## Rh(CH2CHCH)* → Rh* + CH2CHCH* on the Rh(111) surface
RPBE//rev-vdW-DF2 results
transition-state energy relative to the adsorbed reactant: 0.63 eV

## gaseous TiCl3(OMe), name: trichloro(methoxo)titanium
ωB97M-V//ωB97X-D3(BJ) results
proportion of Ti 3d character in the extra electron's orbital in the optimised anion structure: 74 %
proportion of Cl 3p character in the extra electron's orbital in the optimised anion structure: 15 %
share of the attached electron's orbital in the relaxed anion not accounted for by the isolated atoms' occupied shells: 9 %
RMS radius of the excess-electron orbital in the relaxed anion: 1.3 Å

## the D513 Ni2Al3(11-20) / 7 atomic planes of N-terminated rock-salt TiN(111) / D513 Ni2Al3(11-20) junction, listed from the bottom up, matched at 3:14:3 surface cells, strained by up to 4.1%, each crystal's close-packed rows turned from the last one's by 17° then 17°
r2SCAN + Landauer transport results
remark: this method missed its lab check on sharp joins of pure metals; an idealized interface; it has moments that may be an artifact; a lower structure may exist
specific resistance (resistance × area): 6.70 fΩ m²
R̄: 78.8 %
Landauer conductance divided by cross-sectional area: 0.1177 ×10¹⁵ S/m²

## cubic In2LiPd [Fm-3m, cubic], geometry optimized at the r²SCAN level
HSE06 + Boltzmann transport with a constant relaxation time results
remark: the same calculation in r2SCAN missed its lab check on Hall coefficients for a constant mean free path
low-field Hall coefficient R0 at T = 295 K: 1.82 ×10⁻¹⁰ m³/C

## (0001)-oriented β-Si3N4 covered by NH2 and NH species at respective areal densities of 6.0 and 6.0 per nm², etch step (*N)2(*NH)SiBr + H2O(g) → (*N)2SiBr(OH)···*NH2 (H2O adding across the Si-N back bond (to *NH)), 1.50 nm² surface cell
HSE06-D3(BJ)//r2SCAN+rVV10 with a CCSD(T) cluster correction results
remark: not checked against measurements
binding energy of the reactant to the surface (negative if bound): -0.46 eV

## cubic AsIn [F-43m, cubic], [110] tensile deformation with full transverse and shear relaxation
DFT (r2SCAN) results
separation of the indium–arsenic neighbours most extended by the load at 27.5% applied tensile strain: 2.892 Å

## sellaite (F2Mg), O dopant on a F site
r2SCAN with HSE06 band edges results
remark: this method missed its lab check on levels
zero-phonon energy for hole capture at a centre of charge -1: 5.17 eV
relaxation energy for hole capture in charge state -1: 1.77 eV
average phonon energy ⟨ħω⟩ for hole trapping at a defect of charge -1: 62 meV
lower bound on the electron–phonon coupling strength (Huang–Rhys S) for hole capture at defect charge -1: 28.4
crossing-point barrier for nonradiative multiphonon hole capture by the center in charge state -1: 1.62 eV
free-to-bound emission linewidth at room temperature (hole capture in charge state -1): 0.86 eV

## aqueous-phase scission of the Si-O linkage by H3PO4 with H3O⁺ in the Si(CH3)(OH)2-OSiH3 cluster representing a low-κ organosilicate dielectric, 3 additional explicit water molecules, 1 M preassociated etchant, associative pathway
PBE0-D3(BJ)/SMD//B3LYP-D4 results
remark: this method missed its lab check; the change with temperature is unreliable
log10(k_Eyring/s⁻¹) per bond at 80 °C with 1 mol/L pre-associated etchant: 0.7
log10(k_Eyring/s⁻¹) per bond at 160 °C with 1 mol/L pre-associated etchant: 0.9

## dissociative ionization of gaseous CHF2CHF2 into CHF2CF2 + H⁺ + 2 e⁻ by electron impact, parent molecule: 1,1,2,2-tetrafluoroethane
B2GP-PLYP-D3(BJ)//ωB97X-D3(BJ) results
remark: this method's mean absolute error is over its lab check's limit
0 K thermochemical threshold energy: 17.88 eV

## diamond (100) surface, initially bare with (2×1) symmetric dimers, with 11.9 × 10¹⁴ F atoms/cm² adsorbed, 1.01 nm² surface cell
r2SCAN+rVV10 results
remark: from a provisional projection; r2SCAN+rVV10's magnetism here may be an artefact
average back-bond ICOHP to C before surface modification (bonds that stay intact, surface C that receives 1 added F): -12.84 eV
average back-bond ICOHP to C after surface modification (unbroken bonds, surface C with 1 added F): -10.23 eV

## Cl transfer from adsorbed SiH2Cl to the Ni/Si-terminated NiSi(010) surface (unit cell with b < a < c) to give SiH2* and Cl*
r2SCAN+rVV10//rev-vdW-DF2 results
remark: not checked against measurements
ΔE_rxn (species adsorbed separately): -0.92 eV

## the gas-phase dissociative electron attachment e⁻ + YF2 → YF + F⁻
B2GP-PLYP-D3(BJ)//ωB97X-D3(BJ) results
remark: not checked against measurements
0 K thermochemical threshold energy: 2.91 eV

## wurtzite AlN co-doped with Zn (16.7% of cation sites) and Hf (16.7% of cation sites), unstressed, one Al32Zn8Hf8N48 SQS, uniform polarity inversion across the flat-layer hexagonal state
HSE06 on r2SCAN+rVV10 geometries results
computed Eg (at the transition state): 1.96 eV

## entrance-channel complex of the gas-phase PtCl2(CO) + SiH2Cl2 → Pt(SiH2Cl)Cl3(CO) oxidative addition, singlet spin state
ωB97M-V//ωB97X-D3(BJ) results
remark: not checked against measurements
enthalpy relative to the separated reactants at 298 K: -90.8 kJ/mol

## hafnon (HfO4Si), interstitial Cl, Δμi = 0 for all elements, relative to the elemental phases
r2SCAN with HSE06 band edges results
remark: a lower state may be missing; not checked against measurements
defect formation energy at mid-gap: 5.33 eV
favoured charge state with the Fermi energy at the middle of the band gap: -1 e

## gas-phase reaction SbH2(OiPr) → SbH + iPrOH
r2SCAN-D4//PBE0-D3(BJ) results
remark: not checked against measurements; the products need a change of spin
ΔH^‡(298 K), single step: 176.6 kJ/mol

## Cl occupying the oxygen site in amorphous 5:1:3 In-Ga-Zn oxide, Fermi level at the conduction-band minimum, relative to ½Cl2 and ½O2
DFT (r2SCAN) results
remark: a learned potential made the glass; not checked against measurements; some sites trap no further electrons
root-mean-square deviation of the formation energy from its site average, charge +1: 0.79 eV

## one K atom on a free-standing h-BN sheet, one layer thick, with a 21.8° grain boundary built from 5-7 dislocation cores with B-B bonds, relaxed adsorption geometry, approach from above
r2SCAN+rVV10 results
K Bader charge: 0.66 e
μ_K (Hirshfeld): 0.31 Bohr magnetons
total magnetic moment: 1 Bohr magnetons
nearest-neighbor K–N distance: 2.93 Å
nearest-neighbor K–B distance: 3.11 Å

## Ga_Rh in RhSi(011) (structure type MnP, Si termination, depth 0.8 Å), lattice parameters b < a < c
RPBE on rescaled rev-vdW-DF2 geometries results
remark: the same calculation in rev-vdW-DF2 missed its lab check on pure metals
E_subst for Ga replacing Rh, with μ(Ga) = E(GaH3, gas) − (3/2)E(H2, gas) and μ(Rh) = E(solid Rh) per atom: 0.45 eV

## CaF2-type NiSi2
RPBE results
change in equilibrium volume relative to rev-vdW-DF2: 2.3 %

## interstitial H in non-crystalline In-Zn oxide of metal ratio In:Zn = 2:1
HSE06 (relaxed in HSE06) results
remark: a learned potential made the glass; not checked against measurements; only 9 of 32 sites gave a value; in r2SCAN it would probably ionise first at most sites; a larger cell would probably lower r2SCAN's barrier at most sites
std. dev. over sites of the lowest single-hop barrier, H from metal to hydroxyl, charge -1: 0.38 eV

## H-passivated Si(110) (one H per top Si atom) in which 0.8 H/nm² have been swapped for F, removal of one surface atom as SiF(g), 1.25 nm² surface cell
r2SCAN+rVV10 results
remark: not checked against measurements; an upper bound
ΔE_rem (minimum over sites found, any ligands supplied by the surface): 5.61 eV

## wurtzite AlN with Sc on 45.8% of the cation sites, stress-free, one quasi-random Al26Sc22N48 cell, uniform polarization reversal through the layered hexagonal structure
DFT (r2SCAN) results
remark: the same calculation in r2SCAN+rVV10 missed its lab check; real films switch at far lower fields
Ec (intrinsic, max. path slope, forward): 6.0 MV/cm
theoretical intrinsic coercivity from the steepest slope of the polarization-reversal path, backward: 6.6 MV/cm

## Ir/Ir(111), single adatom at an A-type step with alternating Ir and Zn edge atoms
transition-state theory on PBEsol with r2SCAN+rVV10's prefactor results
remark: the same calculation in r2SCAN+rVV10 missed its lab check on barriers; the adatom is metastable, as it's lower once it enters or rearranges the surface; the added element's arrangement is assumed
terrace site-to-site jump frequency per path at 25 °C: 2900 s⁻¹
terrace site-to-site jump frequency per path at 100 °C: 180000 s⁻¹
terrace site-to-site jump frequency per path at 250 °C: 2.1e+07 s⁻¹
terrace site-to-site jump frequency per path at 400 °C: 2.9e+08 s⁻¹